Compound, Symmetry, System, experiment, Method, Result
BaTiO3, Amm2, "Cl substituting for O (Cl_O) (next to 1 Ti), 5.56% Cl-doped, under +0.5% (001) epitaxial strain", "undoped BaTiO3 (tetragonal, P4mm): band gap 3.3 eV", DFT (PBE), theoretical widest gap near the Fermi level 2.054 eV; theoretical gap between filled and empty levels 0.000 eV
2H-SnS2, P-3m1, "ultrathin sheet, 4 layers thick", SnS2 (P-3m1): electron affinity 4.24 eV, revPBE+D3(BJ), electron affinity 5.22 eV